Simulation summary

At the r2SCAN meta-GGA level, the (110) facet of V3Ir in Fm-3m, cubic (film thickness 10.5 Å) shows a WF of 4.81 eV.
At the HSE06 hybrid DFT level, the (010) facet of LaYNiCu in Amm2, orthorhombic (film thickness 7.5 Å) shows a WF of 2.95 eV.
At the SOGGA level, the (100) surface of SrRh2Ga2 in I4/mmm (6.5 Å film) shows a WF of 3.73 eV.
According to DFT (PBEsol), the (110) facet of AuAg5 in P4/mmm, tetragonal (film thickness 8.2 Å) has a WF of 4.47 eV.
At the HISS level, the (010) surface of Ge5Si3C2 in Imm2 (7.3 Å film) (remark: doubtful) shows a WF of 4.71 eV.
According to MS0, the (001) surface of tetragonal YC2 in I4/mmm (9.2 Å film) has a WF of 4.08 eV.
At the r2SCAN meta-GGA level, the (11-20) facet of AuSnAs in P3m1, trigonal (film thickness 5.9 Å) shows a WF of 4.66 eV.
According to rVV10, a sheet of MnS2 in P-3m1 (3 layers) has a WF of 5.90 eV.
At the HSE06 hybrid DFT level, the (11-20) surface of LaAuAs in P3m1 (4.4 Å film) shows a WF of 3.99 eV.
At the r2SCAN meta-GGA level, the (10-10) facet of Ti2TaRu6Al3 in P-3m1, trigonal (film thickness 7.4 Å) shows a WF of 4.12 eV.
At the HSE06 hybrid DFT level, the (110) surface of HfAgZn in I4mm (10.8 Å film) shows a WF of 4.01 eV.
At the r2SCAN meta-GGA level, the (110) surface of TaMo2 in P4/mmm (4.5 Å film) shows a WF of 4.50 eV.
According to r2SCAN+SOC, the (101) facet of Mo4BSi in P4/mcc, tetragonal (film thickness 3.7 Å) has a WF of 4.05 eV.
At the r2SCAN meta-GGA level, the (100) surface of MgPt2Ni in I4/mmm (3.9 Å film) shows a WF of 4.23 eV.
In the lab, Sn (phase not stated) shows a work function of 4.42 eV (polycrystal, less well substantiated, contact potential difference). At the DFT (PBEsol) level, the (101) facet of body-centered tetragonal tin in I4/mmm, tetragonal (film thickness 15.4 Å) shows a WF of 4.01 eV.
According to HSE06 hybrid DFT, the (10-10) facet of La3CoGa3Ge2 in P-62m, hexagonal (film thickness 18.6 Å) (remark: doubtful) has a WF of 2.70 eV.